First-principles data

strained cells' levels (r2SCAN, without spin-orbit coupling) predicts that Ba3In2P4 in C2/c, monoclinic has a valence-band deformation potential of 1.9 eV.

r2SCAN+rVV10 gives Hf4C3 in C2/m a mass per unit volume of 12.58 g cm⁻³, a ΔE vs. competing phases of 13 meV per atom, an atomisation energy per atom of 8.13 eV/atom and a density of states at the Fermi energy of 0.29 per eV per atom.

DFT (r2SCAN) predicts that Sr2LaN2 in R-3m, rhombohedral has a net magnetization of 0.00 μB per atom.

r2SCAN+U, with HSE06's ε∞ gives MgV2O5 in Cmcm a maximum zone-center phonon frequency with LO-TO splitting of 1091 cm-1 and a static birefringence Δn(0) of 0.53.

DFT (r2SCAN) predicts that Ta4SnC2 in Cmcm, orthorhombic has a shear elastic modulus of 82 GPa and a Young's modulus of 219 GPa.

DFT (r2SCAN) gives GaSiO3 in C2/c (temperature: 300) a lattice thermal conductivity along the c axis at 300 K (BTE, r2SCAN) of 14.05 W/m-K and a r2SCAN isotope effect P = (κ_pure − κ_nat)/κ_nat on the lattice thermal conductivity at 300 K of 0.43 %.

DFT (r2SCAN) predicts that V5Ge3 (100) in I4/mcm, tetragonal has a surface formation energy of 2.06 J/m^2.

DFT (r2SCAN) gives the (111) surface plane of yttrium(III) fluoride (YF3) in Pm-3m, cubic (remark: perhaps lowered by a distortion) a surface formation energy of 0.76 J/m^2.

Meep, on r2SCAN+rVV10 with the gap of HSE06 predicts that ZnGaSnSb3 in I-42d, tetragonal has a polarization extinction ratio (PER) of the wire grid at 193 nm of 13.2 dB and a WGP transmittance at 193 nm of 31 %.

HSEsol gives tetragonal lanthanum orthovanadate in I4_1/amd, tetragonal a calculated smallest direct band-gap energy E_g,dir of 4.70 eV and a mass per unit volume of 4.76 g cm⁻³.

DFT (r2SCAN) predicts that Co5Ni in P-62m, hexagonal has a maximum magnetic moment on an individual atom of 1.91 Bohr magnetons, a J_s of 1.74 T, an unsigned degree of spin polarisation at E_F of 69 % and an energetic preference for ferromagnetism over the lowest-lying alternative ordering of 145 meV per magnetic atom.

r2SCAN+rVV10 gives Ba2ZnSe3 (110) in Pnma, orthorhombic a surface formation energy of 0.63 J/m^2.

HSE06, with a shift set by hand predicts that monoclinic scandium oxide fluoride (wavelength: 193, thickness: 2000, diameter: 50, bias: 3, gap: HSE06, bands: semilocal, shift: -0.4) (remark: with an input set by hand) has a calculated photodiode band gap of 6.00 eV.

DFT (r2SCAN) predicts that GdB in Cmcm has a net magnetization of 0.00 μB per atom.

hybrid DFT (HSE06) predicts that CaZnO2 in Pmc2_1, orthorhombic (remark: without LO-TO splitting) has a highest phonon wavenumber at q = 0 (without LO–TO splitting) of 559 cm-1.

hybrid DFT (HSE06) gives NdScTe3 in Cmcm, orthorhombic (remark: 4f levels left out) a calculated band-gap energy of 0.27 eV.

hybrid DFT (HSE06) gives KMgAs in P4/nmm, tetragonal a calculated band-gap energy of 1.94 eV.

DFT (r2SCAN) gives La4N3F in Cmmm, orthorhombic a spread of the SC gap Δ(k) over the FS (r2SCAN, incl. any SOC correction) of 71 %, a clean-limit London penetration depth (r2SCAN, with any spin-orbit correction) of 56 nm, a ξ_0 (clean limit, r2SCAN + any SOC correction) of 381 nm, a r2SCAN λ⟨ω²⟩ with spin-orbit correction where applied of 361 meV² and an α²F-weighted log-average phonon energy from r2SCAN, including any correction for SOC of 22.9 meV.

DFT (r2SCAN) gives Ca4ZnO5 in I4, tetragonal an atomic volume of 13.0 Å3/atom.

hybrid DFT (HSE06) predicts that Gd3SbO7 in Cmcm, orthorhombic has a calculated smallest direct band-gap energy E_g,dir of 4.94 eV.

DFT (r2SCAN) gives BT2 (BaTi2O5) in Cmcm, orthorhombic an E_f of -3.26 eV/atom.

r2SCAN, intrinsic part, bands filled at 300 K predicts that Zr3Ta2C5 in R-3m, rhombohedral has a collinear spin Hall conductivity from r2SCAN with spins parallel to the spin current of 27 ħ/e S/cm and a spin-Hall conductivity (SHC) at the r²SCAN level of -73 ħ/e S/cm.

Boltzmann equation in r2SCAN, with Sn's mass set to 28.1 predicts that ZnSnAsP in I212121 (temperature: 300, mass of: Sn, mass: 28.1) has a relative coherence contribution to the lattice thermal conductivity at 300 K (BTE, r2SCAN, one element's mass changed) of 0.50 %, a Γ_4ph/Γ_total of heat-carrying phonons at 300 K (r2SCAN, BTE, mass of one element changed) of 8.1 %, a mean free path above which phonons carry half of the heat at 300 K (Boltzmann transport equation, r²SCAN, altered mass for one element) of 261.7 nm, an a-axis lattice thermal conductivity κ_lat at 300 K with mass substitution on one element (r2SCAN, phonon BTE) of 16.01 W/m-K, a r2SCAN lattice thermal conductivity κ_lat in the b direction at 300 K from the Boltzmann transport equation with one element's mass altered of 16.47 W/m-K and a lattice thermal conductivity along the c axis at 300 K (BTE, r2SCAN, one element's mass modified) of 14.79 W/m-K.

r2SCAN+U gives NaMn3(CO3)4 in P-1 (temperature: 300) a Γ_4ph/Γ_total of heat-carrying phonons at 300 K (r2SCAN+U, BTE) of 10.9 % and a MFP above which phonons contribute half of κ_L at 300 K from the Boltzmann transport equation with r²SCAN+U of 14.4 nm.